Simulation summary

Task: estimate the HSE06 hybrid DFT result for Y on Hf's site near the interface of monoclinic HfO2(001) on amorphous SiO2 (0.9 Å into the monoclinic HfO2 from interface 2, at a site bonded to 7 O) (remark: one site in one model; a metastable level; this method missed its lab check; includes rebonding).
Answer: optical level for charge +1 to 0, above the valence-band maximum of monoclinic HfO2 5.65 eV, energy gained by relaxing the defect in charge state 0 from the geometry of charge state +1 4.11 eV and configuration-coordinate difference ΔQ between the +1 and 0 charge states 8.4 amu^½ Å